DFT results

| Formula | Space group | Method | Result |
|---|---|---|---|
| CrCo3N4 | I-42m | HSE06 hybrid DFT | calculated band gap 0.00 eV |
| ZnLaCa2 | P4mm | r2SCAN meta-GGA | quadrupole coupling size (Zn) 0.633 MHz; highest NQR line (Zn) 0.190 MHz |
| PtPdY2 | Pmc21 | r2SCAN meta-GGA | permittivity at 633 nm (ε1) -1.0; permittivity at 633 nm (ε2) 14 |
| AmLaI4 | C2/c | HSE06 hybrid DFT | calculated least direct gap 0.55 eV |